Calculated properties

Cl-loss channel forming WOCl$_{3}$⁻ in DEA to gaseous WOCl$_{4}$ | ωB97M-V//ωB97X-D3(BJ) (remark: not checked against measurements) | reaction threshold energy from thermochemistry at 0 K 0.23 eV